Calculations on BaSrZrTiO6 (Pmm2) with AM05 (remark: doubtful: it includes the strain energy of another functional's geometry) yield a ΔH_mix relative to Ba2ZrTiO6 (P4mm) and Sr2ZrTiO6 (P4mm) of 2.995 meV atom⁻¹.